Simulation summary

TlP (P212121) was studied in r2SCAN, where its computed least direct gap equals 0.59 eV.
TiNb2C3 (I41/amd) was studied in r2SCAN, where its bulk modulus equals 298 GPa.
the (110) low-temperature argyrodite Cu8GeS6 surface was studied in r2SCAN, where its surface energy equals 0.3 J/m².
Al5BiSb4 (R3m) was studied in DD-RSH-CAM with spin-orbit coupling, where its computed band gap equals 1.0 eV.